DFT results

r²SCAN predicts that tetragonal Fe1 Ni1 Sn2 V2 [I-42d] has a formation energy of -0.04 eV per atom.
LDA predicts that Nb3VCr2Co2 [I4mm] (remark: doubtful: it includes the strain energy of another functional's geometry) has a formation energy of -0.01 eV per atom.
GAM gives tetragonal In3 Ni1 [P42/mnm] (remark: doubtful: it includes the strain energy of another functional's geometry) a formation energy of 0.06 eV per atom.
GGA-PBEsol gives YTaN2O [Pmc21] a formation energy of -2.07 eV per atom.
LDA predicts that monoclinic H2 S1 Se3 V2 [Pm] (remark: doubtful: it includes the strain energy of another functional's geometry) has a formation energy of -0.70 eV per atom.
r²SCAN+D3(BJ) predicts that an isolated sheet of monoclinic O5 V2 [P21/c] (1L nanosheet) has a formation energy of -2.32 eV per atom.
HSE predicts that PtAu4Ag [Cmc21] (remark: doubtful: it includes the strain energy of another functional's geometry) has a formation energy of -0.01 eV per atom.
LDA predicts that cubic Al1 Y3 [Pm-3m] (remark: doubtful: it includes the strain energy of another functional's geometry) has a formation energy of -0.20 eV per atom.
revTPSS predicts that monoclinic Cu1 O3 Pb1 Sr1 [C2/c] (remark: doubtful: it includes the strain energy of another functional's geometry) has a formation energy of -1.47 eV per atom.
PET-OMAD-S (machine-learned potential) gives orthorhombic Ga2 Sr1 Zn1 [Cmcm] a formation energy of -0.36 eV per atom.
PET-OMAD-S (machine-learned potential) gives tetragonal Ir5 Mo1 Ti4 [P4/mmm] a formation energy of -0.70 eV per atom.
r²SCAN+D4 predicts that Cs2Br2Cl3F [P3m1] (remark: doubtful: it includes the strain energy of another functional's geometry) has a formation energy of -1.44 eV per atom.
LDA gives monoclinic Ga2 Se4 Te1 [C2/m] a formation energy of -0.40 eV per atom.
r²SCAN gives monoclinic Pb3 S1 Se1 Te1 [P21/m] a formation energy of -0.55 eV per atom.
BEEF-vdW gives Sc4PS2 [Cmcm] (remark: doubtful: it includes the strain energy of another functional's geometry) a formation energy of -1.52 eV per atom.
optB88-vdW gives Ca4RuO6 [R-3c] (remark: doubtful: it includes the strain energy of another functional's geometry) a formation energy of -2.86 eV per atom.
LDA gives a sheet of TiNbSe [P4/nmm] (1 layer) a formation energy of -0.76 eV per atom.
GGA-PBEsol gives triclinic As3 Fe2 Ge5 P5 Si3 [P1] a formation energy of -0.20 eV per atom.
r²SCAN gives rhombohedral Ba1 Mg1 Pd1 Sr1 [R3m] a formation energy of -0.35 eV per atom.
BLYP gives CoPtSn8 [C222] (remark: doubtful: it includes the strain energy of another functional's geometry) a formation energy of 0.08 eV per atom.
mBEEF predicts that YZn2Ge2 [Cmcm] (remark: doubtful: it includes the strain energy of another functional's geometry) has a formation energy of -0.39 eV per atom.
LDA predicts that tetragonal Al8 Co1 Ni1 Pt2 Ru4 [I4/mmm] (remark: doubtful: it includes the strain energy of another functional's geometry) has a formation energy of -0.78 eV per atom.
optPBE-vdW gives orthorhombic Au1 Ca6 Pt5 [Immm] (remark: doubtful: it includes the strain energy of another functional's geometry) a formation energy of -0.98 eV per atom.
HSE predicts that trigonal Pt3 Sc2 Sn1 [P-3m1] (remark: doubtful: it includes the strain energy of another functional's geometry) has a formation energy of -1.18 eV per atom.